With PBEsol, we obtain for PuGe2 [C2/c] (uniaxial [001] strain of +2.25%, laterally clamped) a magnetic moment of 0.00 μB/atom.
Calculations on Ru4NiCu3Al8 [Amm2] (biaxial ε∥ = -1%, (010) plane) with PBEsol yield a calculated band gap of 0.00 eV.
Calculations on HfZrGa2 [C2] (biaxial ε∥ = -4.5%, (100) plane) with SevenNet-0 (machine-learned potential) yield an energy relative to the unstrained cell of 42.05 meV/atom and a mean in-plane stress, positive in tension of -8.444 GPa.
With r²SCAN, we obtain for BiTaSe4 [Pnna] (remark: doubtful: it includes the strain energy of another functional's geometry) a formation energy of -0.45 eV/atom.
Calculations on wurtzite aluminum phosphide (biaxial ε∥ = -2.25%, (0001) plane) with LDA yield a lowest optical phonon at the zone centre (negative if imaginary) of 95.52 cm⁻¹, a mean electronic relative permittivity of 8.447, a long-wavelength refractive index (mean over directions) of 2.906 and a birefringence (extraordinary less ordinary index) of 0.092. Experiment gives unstrained AlP (cubic, F-43m) an electronic permittivity of 7.4. Experiment gives unstrained AlP (zincblende, F-43m) a refractive index of 3 (at 500 nm).
With vdW-DF-cx, we obtain for V5C3P2 [R-3m] a density of states within about 0.2 eV of the Fermi level of 0.616 states/eV per atom.
With PBEsol, we obtain for MgZnSi2O6 [P3m1] an electron effective mass of 0.31 m_e.
Calculations on Mg2CdZnO4 [P3m1] with r²SCAN+D4 yield a hole mass (harmonic mean over directions) of 1.132 m_e.